a-InGaZnO<sub>4</sub> (cooling rate 270 K/ps), H atom (neighbours Zn at 1.63 Å (which has 3 O), Zn at 2.13 Å (3 O), In at 2.16 Å (5 O); nearest O at 2.63 and 2.78 Å) at an O vacancy holding one H (charge 0; as H on metal; the missing O was bonded to 1 In, 1 Ga and 2 Zn; nearest metals Zn at 1.7 Å, In at 2.1 Å, Ga at 2.3 Å, Zn at 2.4 Å and In at 3.4 Å); DFT (r2SCAN) (remark: a learned potential made the glass; it may ionize in a larger cell; this form is never the stable one in HSE06); l = 0 component of the spin population in the atom's PAW augmentation sphere: 0.035 electrons